Q: What does mBEEF give for KCaI3 (Cmcm)?
A: The volume is 42 Å^3/atom.

Q: What does DFT-r2SCAN give for KCsSb₂SSe₃ (P1, no. 1)?
A: The volume is 37 Å^3/atom.

Q: What does r2SCAN+D3(BJ) give for TiAl3-type Pt₃V (under uniaxial strain of +1.5% in the [110] direction, other dimensions fixed)?
A: The density of states N(E) averaged over approximately EF ± 0.2 eV is 0.766 states/eV per atom, the mean carrier speed at the Fermi energy is 3.930 10⁵ m/s, the spin polarisation of the electronic states near the Fermi level is 43.58 %, the highest spin magnetic moment among all atomic sites is 1.329 Bohr magnetons, the E(ε) − E(0) is 4.792 meV atom⁻¹ and the uniaxial stress (tension positive) is 6.719 GPa.
Measurements on unstrained Pt3V (phase not stated) find an ordered moment of 1 μB (for V, 1.7 K, atomically ordered).

Task: estimate the DFT-r2SCAN result for stannite SnMnCu₂S₄ (biaxial ε∥ = +1.5%, (110) plane).
Answer: volume 21 Å^3/atom